First-principles data

Formula & Symmetry & Case & Method & Energy of the lowest unoccupied surface state below the CBM [eV] & Isotropic part of the surface stress tensor (positive for tension) [N/m] \\
\hline
MnMgY2O6(1 1 0) & C2/m, #12 & terminated by half a plane of Mg over O & r²SCAN+U & 0.59 & -1.3 \\